DFT results

- Fe2Co3Ni2 (100) surface (C2/m), 3.8 Å thick film: TM electronic density of states near the Fermi level (within about 0.2 eV) 0.957 states/eV per atom, spin polarization near EF -64.38 %, maximum site-projected spin moment 3.038 μ_B
- Mn3Fe2Ge3 (P63/mcm): PBEsol net magnetization 1.5 μB/atom
- BaIrIn2 (R3m), point defect Zn(In) (site 2 of 2), substituted fraction x = 1/16: r²SCAN+D3(BJ)-ATM electronic density of states near the Fermi level (within about 0.4 eV) 0.531 states/eV per atom
- HfTaS3Se, 2D sheet: HSE06 (remark: doubtful) workfunction 5.1 eV
- MgScTi4Ni6 (I4/mmm): MACE-MPA-0 (machine-learned potential) largest normal-mode wavenumber at the simulation cell's Brillouin-zone center 266.2 cm⁻¹, ScTi2Ni3–MgTi2Ni3 mixing energy (P4/mmm endmembers as reference) -7.827 meV per atom
- ordered Sn0.5Ge0.25Si0.25 (010) surface (Pm), 14.8 Å layer with hydrogen surface passivation: r2SCAN VBM depth below vacuum 4.5 eV
- YRuIn5 (P4/mmm): vdW-DF3-opt1 electronic density of states near the Fermi level (within about 0.4 eV) 0.423 states/eV per atom
- Mg2Hf2Zn3Cd (Fmmm): BLYP electronic density of states near the Fermi level (within about 0.4 eV) 0.418 states/eV per atom